Computed values

Within rev-vdW-DF2, adsorbed atomic nitrogen on (0001)-oriented Co bearing a complete hydrogen adlayer in fcc hollows (areal density of adsorbates: 1.19 nm⁻²) (remark: at best metastable, as a reacted form is lower in r2SCAN+rVV10) is found to have a d_min(N_ads-Co_surf) of 1.77 Å.

Within r2SCAN, a near-interface Ga-O bond (regular, non-defective) in the HfO2/GaN(0001) stack (0.0 Å into the GaN from interface 1, the Ga face, (0001), of GaN against HfO2, total charge 0, reaction: among the atoms of Ga-O + H2, a step that breaks O-Hf, O-Hf, Hf-O, Hf-O, Hf-H, Hf-O, O-Hf and H-H and forms O-H, O-Hf, Hf-O, O-Hf, Hf-O, Hf-O, Hf-H and Hf-O) (remark: one path at one site in one model; a more direct path may be much lower; may include a change elsewhere in the stack; the top is that of the reactants' approach, before the bond breaks; only H's modes are counted; not checked against measurements) is found to have a ZPE(TS) − ZPE(initial state), H isotope of -0.045 eV, a zero-point energy contribution to the forward reaction barrier for deuterium of -0.032 eV, a ZPE correction to the reverse activation energy (H) of -0.111 eV, a change in reverse barrier height due to zero-point energy, D case of -0.078 eV, a ΔZPE of reaction for H of 0.066 eV and a difference in zero-point energy between products and reactants, with deuterium of 0.047 eV.

Within rev-vdW-DF2//r2SCAN+rVV10, the reaction 1/2 S2(g) → S(surface) on clean Nb(110) surface after uptake of 19.6 S atoms/nm² (0.92 nm² supercell) (remark: r2SCAN+rVV10 missed its lab check; a rebuilt layer, which a real surface needn't reach) is found to have a mean ΔE_rxn from zero up to this coverage of -3.12 eV and an average reaction energy from 13.0 per nm² to this coverage of -2.78 eV.

Within r2SCAN, an O atom (bonded to 3 Ga; 3.81 Å from the defect) at interstitial H (charge -1; as a hydroxyl; nearest metals Ga at 2.4 Å, Ga at 2.5 Å, Ga at 2.5 Å, Ga at 2.6 Å and Zn at 2.6 Å) in amorphous oxide of Ga and Zn in the atomic ratio 5:1 (remark: not checked against measurements; a learned potential made the glass; metals trap two of the electrons; includes a lasting rearrangement of the glass; without the cell's charged background, about 0.2 eV higher per unit of positive charge; with the core hole its sign may differ) is found to have an initial-state O 1s binding energy relative to the average for oxygen in the defect-free film of 0.05 eV and a defect-induced initial-state shift in the O 1s binding energy of the same atom of 0.12 eV.

An O atom (bonded to 2 Ga and 1 Zn; 2.78 Å from the defect) at interstitial H (charge -1; as a hydroxyl; nearest metals Ga at 2.3 Å, Zn at 2.4 Å, Ga at 2.5 Å, Ga at 2.5 Å and Zn at 2.7 Å) in amorphous oxide of Ga and Zn in the atomic ratio 2:1 was studied in r2SCAN (remark: not checked against measurements; a learned potential made the glass; metals trap two of the electrons; includes a lasting rearrangement of the glass; without the cell's charged background, about 0.2 eV higher per unit of positive charge; with the core hole its sign may differ), where its initial-state O 1s binding energy relative to the average for oxygen in the defect-free film equals 0.10 eV and its defect-induced initial-state shift in the O 1s binding energy of the same atom equals 0.32 eV.

Within r2SCAN, Pt on Zn's site in wurtzite ZnO in P63mc (neutral, 2 unpaired electrons, Pt relaxed off the site) (remark: rough, as an atom is too loosely held to be harmonic) is found to have a longitudinal spring constant between platinum and its nearest oxygen atom among the neighbors of its relaxed and initial positions of 8.6 eV/Å², a Pt–O bond-stretching force constant k (2nd closest O among the neighbours of Pt and of its original site) of 8.0 eV/Å² and a radial force constant for the 3rd to 4th shortest Pt–O contacts (counting O atoms neighbouring Pt or its unrelaxed site) of 4.4 eV/Å².

An O atom (bonded to 1 Al at 1.74 Å and 2 Hf at 2.09 to 2.32 Å; 2.6 Å from the defect's centre; 1.0 Å into the amorphous HfO2 from the interface) at an O vacancy with added H (charge -1; 0.3 Å into the amorphous HfO2 from the interface) in a stack of non-crystalline HfO2 layer over a non-crystalline Al2O3 underlayer was studied in PBEsol ΔSCF on HSE06 geometries (remark: atoms' shifts narrowly missed their lab check; one small model of the interface; includes a wider rearrangement of the stack), where its E_B(O 1s, with defect) − E_B(O 1s, same atom without defect) equals -0.17 eV, its O 1s core-level shift in the initial-state approximation, with respect to the same atom in the absence of the defect equals -0.07 eV and its final-state relaxation contribution to the O 1s BE shift vs. the same atom with no defect equals -0.10 eV.

F2 adsorbed on fluorinated rutile TiO2(110), with 5.2 terminal F and 5.2 bridging F per nm² (coverage 0.87 per nm², intact) was studied in RPBE-D3//r2SCAN+rVV10 (remark: not checked against measurements; depends on the slab's thickness; the surface is metastable, as it has a lower form; at best metastable, as a reacted form is lower in r2SCAN+rVV10), where its E_ads (negative for stable adsorption) equals -0.06 eV.

Within LDA, polar orthorhombic (Pca21) Hf0.75Zr0.25O2 with Sc on 12.5% of the cation sites and compensating vacancies on 3.12% of the O sites (stress-free, one quasi-random Hf21Zr7Sc4O62 cell, single domain, axis 1 the long one and 3 along the polarization as counted from fluorite) (remark: not checked against measurements; the polar phase is strongly distorted) is found to have a d31 of 2.9 pm/V, a d32 of -3.3 pm/V, a d15 of 6.7 pm/V and a d24 of 14.5 pm/V.

Within ωB97M-V//ωB97X-D3(BJ), the gas-phase conversion of MoO(CH3O)Cl3 to MoO(CH3O)2Cl2 via protonolysis by CH3OH with release of HCl is found to have an Eckart-barrier tunneling enhancement factor at the highest saddle point at 100 °C of 1, an Eckart-barrier tunneling enhancement factor at the highest saddle point at 200 °C of 1, an Eckart-barrier tunneling enhancement factor at the highest saddle point at 300 °C of 1 and an Eckart-barrier tunneling enhancement factor at the highest saddle point at 400 °C of 1.

Within HISS, a Ti vacancy in tetragonal SrTiO3 (spin magnetic moments of 0 and 1 μB in charge states -2 and -3, respectively, metastable in charge state -2) (remark: one charge is never the lowest (negative U); one vibration describes it poorly; depends on the cell's size; may include a distortion of the host itself; from an extrapolated curve; such barriers missed their lab check, and real ones can be far lower) is found to have a classical activation energy for electron capture at charge -2, from the CC diagram of 0.45 eV, an electron capture barrier from Marcus theory (initial charge state -2) of 0.27 eV and a Marcus barrier for valence-band hole capture by the -3 charge state of 0.29 eV.

Within r2SCAN+rVV10, HNEt2 adsorbed on Si(111), with one H on each top Si atom (coverage 0.87 per nm², intact) is found to have a closest nonbonded H···H contact between adsorbate and surface of 2.16 Å.

The reaction NMe2* → MeN=CH2* + H* (ligand's decomposition on a metal; following HNMe2 → NMe2* + H) on clean (110) surface of Ta (1.23 nm² supercell) was studied in RPBE//r2SCAN+rVV10 (remark: not checked against measurements; other bonds change too; the starting surface has a lower form), where its Δ_rE equals -2.42 eV.

W occupying an interfacial Si site in the coincidence-matched Si-terminated CoSi2(111)/N-terminated WC-type TaN(0001) heterostructure (solute at its lowest-energy site, one per 0.86 nm², with TaN strained -2.2% and -2.2% to fit a 7:12 surface-cell match at 10.9° rotation) was studied in r2SCAN (remark: an idealized interface, with no sites tried inside the TaN; a lower structure may exist; the clean interface may be only metastable), where its nearest N neighbour distance from the W solute equals 1.88 Å, its nearest Co neighbour distance from the W solute equals 2.40 Å, its atoms-in-molecules (AIM) charge of the W solute atom equals 1.67 e, its Hirshfeld magnetic moment on the W solute atom equals 0.00 Bohr magnetons and its V_Voronoi of the W solute equals 10.7 Å3.

Within r2SCAN, a Zn atom (bonded to 4 O; 3.92 Å from the defect) at an O vacancy holding one H (charge +1; as H on metal; the missing O was bonded to 3 In; nearest metals In at 1.9 Å, In at 2.3 Å, In at 2.6 Å, Zn at 3.3 Å and Zn at 3.3 Å) in amorphous In-Zn oxide (In:Zn = 1:1) (remark: not checked against measurements; a learned potential made the glass; includes a lasting rearrangement of the glass; without the cell's charged background, about 0.2 eV higher per unit of positive charge; with the core hole its sign may differ) is found to have an initial-state Zn 1s binding energy relative to the average for zinc in the defect-free film of 0.13 eV and a defect-induced initial-state shift in the Zn 1s binding energy of the same atom of -0.31 eV.

Within rev-vdW-DF2, the band of the O-H stretch of hydrogen-bonded OH bonded to Si (2 modes per cell) at the reacting site before the step Hf-O-H* + TiCl4 → Hf-O-TiCl3* + HCl (earlier: HfCl4 binds at O-H and loses Cl as HCl, then H2O replaces the grafted group's Cl with OH, releasing HCl (three times)) on (101)-oriented alpha-cristobalite SiO2 with 4.9 Q3 Si-OH surface sites per nm² (1.6 nm² surface cell) is found to have an average length of the stretching bonds of 0.995 Å.

Within r2SCAN+rVV10, a shorted FeCAP made of (001)-oriented Pca21 Hf0.5Zr0.5O2 and (111)-oriented, titanium-terminated TiN electrodes (8 cation planes thick, ordered alloy, rock-salt TiN strained to fit the film, abrupt single-domain model, polarization counted from cubic fluorite, with Hf in place of all the outermost cations at its top interface, polarized away from the top interface, planes counted from the interface that the polarization points away from) (remark: not checked against measurements; the film became distorted at an interface) is found to have a mean cation Bader charge q_Bader in cation plane 7 of 2.54 e and a mean cation Bader charge q_Bader in cation plane 8 of 1.96 e.

An O atom (bonded to 2 In and 1 Zn at 1.97 to 2.16 Å) in amorphous In-Ga-Zn oxide (In:Ga:Zn = 1:1:2) (defect-free, quenched sample 8) was studied in r2SCAN (remark: such values missed their lab check; a learned potential made the glass), where its ¹⁷O C_Q equals 3.78 MHz and its asymmetry η_Q of the quadrupole coupling tensor equals 0.78.

Within HSE06 on r2SCAN geometries, an O atom (bonded to 3 In and 1 Ga at 1.90 to 2.29 Å) in amorphous oxide of In and Ga in the atomic ratio 1:1 (pristine, quenched model 7) (remark: such values missed their lab check; a learned potential made the glass) is found to have a ¹⁷O C_Q of 2.12 MHz.

An O atom (bonded to 2 In and 2 Zn at 1.91 to 2.33 Å) in amorphous In-Ga-Zn oxide (In:Ga:Zn = 2:1:1) (defect-free, quenched sample 8) was studied in HSE06 on r2SCAN geometries (remark: such values missed their lab check; a learned potential made the glass), where its ¹⁷O C_Q equals 3.31 MHz.

the reaction AlH* → Al* + H* on Al/Cu-terminated η2-CuAl(001) (axes b < c < a) was studied in harmonic transition-state theory on rev-vdW-DF2 (remark: this method missed its lab check on barriers), where its log10 of the forward rate constant in s⁻¹ at 200 °C equals 6.7, its log10 of the forward rate constant in s⁻¹ at 300 °C equals 7.8, its log10 of the forward rate constant in s⁻¹ at 400 °C equals 8.6 and its log10 k_b (s⁻¹ per site, unit coverages) at 300 °C equals 9.2.

Within r2SCAN, a Ga atom (with a share of the trapped electrons; neighbours O at 1.89, 1.91 and 1.98 Å; nearest metal Ga at 2.52 Å; 1.63 Å from the defect) at an O vacancy (charge 0; the missing O was bonded to 2 Ga and 1 Zn; nearest metals Ga at 1.5 Å, Ga at 1.6 Å, Zn at 2.7 Å, Ga at 3.0 Å and Ga at 3.5 Å) in amorphous oxide with a metal composition of In:Ga:Zn = 1:4:1 (remark: such values missed their lab check; a learned potential made the glass) is found to have a ⁷¹Ga C_Q of -24.1 MHz and an asymmetry η_Q of the quadrupole coupling tensor of 0.61.

Within HSE06 ΔSCF on r2SCAN+rVV10 geometries, a C atom (in C12H33N4Zr; bonded to 3 H and N; C-N 1.45 Å) of reacted Zr(NEtMe)4 (turned into C12H33N4Zr (with H from the slab, on O)) on OH- and NH-covered beta-phase Si3N4(0001) (6.0 and 6.0 per nm², respectively) (adsorbed at an areal density of 0.67/nm²) (remark: not checked against measurements; the surface is metastable, as it has a lower form; other products may be lower) is found to have a C 1s core-level binding-energy shift relative to C bonded to 3 H and N in gaseous Zr(NEtMe)4, averaged over 4 such atoms of -0.27 eV.

V_Si near the SiO2/4H-SiC(11-20) interface (in 4H-SiC, 3.8 Å from interface 1, site coordinated by 4 C) was studied in HSE06 (remark: one site in one model; this method missed its lab check), where its isotropic C-13 hyperfine coupling of the atom with the most spin at charge state -3 equals 129.1 MHz.